DFT results

compound & symmetry & case & functional & result \\
\hline
Zr2CoPtCu2Al2 & P-4m2 & - & r2SCAN meta-GGA & cell volume per atom 15 Å^3/atom \\
nickel orthogermanate & Fd-3m, no. 227 & at 2.5 GPa & TASK & calculated VBM–CBM gap 2.2 eV \\
PdNi3Au3In3 & P3m1, no. 156 & -2.4% biaxial strain in the (0001) plane & r2SCAN+rVV10 & density of electronic states g(E) within roughly 0.2 eV on either side of the Fermi level 0.482 states/eV per atom \\
gallium orthovanadate & Pnc2, no. 30 & - & DFT (PBEsol) & elastic Debye temperature θD 554.1 K \\